When a Si dangling bond (backed by two Si and one O) near the interface of HfO2 on Si(001) (0.6 Å into the Si from interface 2, the lower (001) face of Si against HfO2, total charge 0, reaction: Si• + HF → Si-F + H) is calculated with HSE06 (remark: one path at one site in one model; not checked against measurements), the ΔE(∞), reactants and products each at infinite separation is -0.21 eV.

We ran HSE06 on a dangling bond of Ge3≡Ge• type near the Ge(001)/SiO₂ interface (0.7 Å into the Ge from interface 1, total charge 0, reaction: Ge• + HCl → Ge-Cl + H) (remark: one path at one site in one model; an end point may not be fully relaxed; not checked against measurements) and found that its ΔE(∞), reactants and products each at infinite separation is 1.62 eV.

When a near-interface Si dangling-bond defect (two Ge neighbors, one O neighbor) in HfO₂/SiO₂/strained Si₀.₇₅Ge₀.₂₅(001) (lattice-matched in plane to Si) (0.4 Å into the Si0.75Ge0.25 from interface 4, the lower (001) face of Si0.75Ge0.25 against SiO2, total charge 0, reaction: Si• + HF → Si-F + H) is calculated with LC-ωPBE (remark: one path at one site in one model; an end point may not be fully relaxed; not checked against measurements), the ΔE(∞), reactants and products each at infinite separation is -0.47 eV.

We ran HSE06 on a Ge-centred dangling bond with O₂Ge back-bonds near the interface of GeO₂ on Ge(001), model #2 (1.1 Å into the amorphous GeO2 from interface 1, total charge 0, reaction: Ge• + HCl → Ge-Cl + H) (remark: one path at one site in one model; may include a change elsewhere in the stack; not checked against measurements) and found that its ΔE(∞), reactants and products each at infinite separation is 1.29 eV.